Computed values

With RPBE//r2SCAN+rVV10, we obtain for the reaction C4H12NSi* → CH3* + C3H9NSi* at a full inhibitor layer of bis(dimethylamino)dimethylsilane (bound by SiMe2(NMe2)2 → SiC4H12N* + C2H6N*; 1.3 per nm²) on bare W(110) (1.48 nm² cell) (remark: r2SCAN+rVV10 missed its lab check on layers' densities and losses; the products may lie far above their lowest places) a reaction energy to the adsorbed products of 0.53 eV.

Calculations on MoO2Cl2 adsorbed on a full inhibitor layer of (dimethylamino)trimethylsilane (bound by SiMe3(NMe2) → SiC3H9* + C2H6N*; 1.1 per nm²) on (2×2) oxygen-covered Ru(0001) surface (¼ ML in threefold hcp sites) (1.76 nm² supercell) with r2SCAN+rVV10 (remark: the inhibitors move aside, over an unknown barrier) yield a minimum Cl(molecule)–Ru(surface) distance of 2.44 Å, a minimum Mo(molecule)–Ru(surface) distance of 2.70 Å, a minimum Mo(molecule)–O(surface) distance of 2.06 Å, a z-position of the precursor Mo relative to the top heavy atom of the undisturbed layer of -1.5 Å and a net molecular charge in the adsorbed state (Bader partitioning) of -0.73 e.

Calculations on HfCl4 adsorbed on a full inhibitor layer of phenylphosphonic acid (bound by PhPO3H2 + OH* → PC6H5O3* + H* + H2O; 3.3 per nm²) on non-crystalline HfO2 with 6.7 surface OH groups per square nanometer (1.19 nm² supercell) with HSE06-D3(BJ)//r2SCAN+rVV10 (remark: not checked against measurements; includes a rearrangement of the surface; it binds more strongly between the inhibitors; one patch of a glass that a learned potential made) yield an E_ads of the molecule (negative = bound) of -1.22 eV.

With transition-state theory on optB88-vdW//r2SCAN+rVV10, we obtain for bis(ethylcyclopentadienyl)ruthenium adsorbed on a full inhibitor layer of (dimethylamino)dimethyl(octyl)silane (bound by SiMe2(nOct)(NMe2) + H* → SiC10H23* + C2H7N; 2.8 per nm²) on non-crystalline SiO2 with 4.1 surface OH groups per square nanometer (1.45 nm² surface unit cell, gas-phase pressure of 10 Pa) (remark: not checked against measurements; one patch of a glass that a learned potential made; the slab has a lower form; with estimated vibrations) a log10 of the equilibrium fractional coverage of the molecular (non-dissociated) precursor state at 250 °C, ignoring its reactions of -1.4.

Calculations on the reaction Ru(EtCp)2 → C14H17Ru* + H* (by C-H scission, on the surface's metal atoms; Ru(EtCp)2 = bis(ethylcyclopentadienyl)ruthenium) at a full inhibitor layer of benzaldehyde (bound by benzaldehyde → benzaldehyde*; 2.2 per nm²) on TiN(100) (clean surface) (1.78 nm² surface unit cell, gas-phase pressure of 10 Pa) with transition-state theory on r2SCAN+rVV10 (remark: not checked against measurements; from a constrained structure, not a true saddle; with estimated vibrations) yield an Arrhenius activation energy of the surface reaction starting from the adsorbed state at 250 °C of 1.75 eV, a log₁₀ of the Arrhenius prefactor for the surface reaction starting from the adsorbed state, in s⁻¹, at 250 °C of 13.5, a log10(k/s⁻¹) from the adsorbed state at 250 °C of -3.3 and a log10 of the reaction probability at 250 °C of -14.2.

Calculations on the reaction TiI4 → TiI3* + I* at a full inhibitor layer of aniline (bound by aniline → C6H6N* + ½ H2; 5.4 per nm²), less one molecule per cell, on clean (111) surface of copper (1.48 nm² supercell) with optB88-vdW//r2SCAN+rVV10 (remark: not checked against measurements) yield an energy of the transition state with respect to the separated reactants of 0.25 eV, a transition-state energy relative to the adsorbed state of 0.90 eV, a ΔE_TS, inhibited minus uninhibited surface, each at its best site of 2.30 eV and an energy change of reaction from isolated reactants to adsorbed products of -0.44 eV.